Computed values

| Formula | Space group | System | Functional | Mean atomic volume [Å^3/atom] |
|---|---|---|---|---|
| D022 VAl₃ | - | - | AM05 | 14 |
| Y₃Sc₂Al₂N₇ | I4/mmm, No. 139 | - | r2SCAN | 12 |
| Pd₂CuAl | I4/mmm, No. 139 | - | PET-OMat-S (machine-learned potential) | 14 |
| TlO | I4/mmm | - | LDA | 19 |
| ordered Sr₀.₅Ba₀.₅Br | R-3m, No. 166 | - | PBEsol | 45 |
| Sn₂GeSi₉ | P3m1, No. 156 | - | r2SCAN | 22 |
| NiAuSn₂ | P-3m1, No. 164 | - | OFR2 | 19 |
| Au₂SnSb | R-3m, No. 166 | +1.5% biaxial strain in the (11-20) plane | HSE06 | 23 |